DFT results

ωB97M-V/SMD//B3LYP-D4 predicts that the third intermediate in the aqueous cleavage of the Si-N bond of Si(NH2)2(OH)-NHSiH3 (a cluster model of silicon nitride) by HF with H3PO4 (3 further explicit waters, etchant at 1 mol/L, its parts already together, associative path; at this point: adduct) has a Wiberg bond order between the central Si and the leaving N of 0.45, an IAO charge on the central Si atom of 1.81 e, an IAO atomic charge on the departing N atom of -0.93 e and a Si–F Wiberg index for the newly created bond of 0.48.
ωB97M-V/SMD//B3LYP-D4 predicts that the first transition state in the aqueous cleavage of the Si-N bond of SiF3-NHSiH3 (a cluster model of silicon nitride) by HF with acetic acid (3 further explicit waters, etchant at 1 mol/L, its parts already together, associative path; at this point: Si-F forms and H transfer) has a Wiberg bond order between the central Si and the leaving N of 0.85, an IAO charge on the central Si atom of 2.05 e, an IAO atomic charge on the departing N atom of -1.20 e and a Wiberg bond index of the forming Si–F bond of 0.09.